According to r²SCAN+U, triclinic F5OV2 in P1 has a hole eff. mass (b direction) of 3.0 m_e.